DFT results

| Formula | Symmetry | Case | Functional | Result |
|---|---|---|---|---|
| Ag2MoBr6 | R-3, no. 148 | - | r2SCAN | N(E) within ~0.2 eV of E_F 0.556 states/eV per atom; spin polarization near the Fermi level 96.34 %; highest spin magnetic moment among all atomic sites 2.134 μ_B |
| Sc4CoAg3 | P4/mmm | +3.6% uniaxial strain along [001], other dimensions held | r2SCAN | N(E) within ~0.2 eV of E_F 0.696 states/eV per atom; spin polarization near the Fermi level 5.80 %; highest spin magnetic moment among all atomic sites 1.457 μ_B |
| HfCrN | P4/nmm, no. 129 | +1% strain applied along the [001] axis | rMS-RPBEl | N(E) within ~0.2 eV of E_F 0.488 states/eV per atom; strain-induced change in total energy 1.022 meV/atom; tension-positive uniaxial stress 3.377 GPa |
| Hf4AuC2As | P-6m2, no. 187 | - | vdW-DF2 | N(E) within ~0.2 eV of E_F 0.443 states/eV per atom |